First-principles data

KRe2O4F7 (P2/c) / r²SCAN+rVV10 (remark: without LO-TO splitting) / highest phonon wavenumber at q = 0 (without LO–TO splitting): 1069 cm-1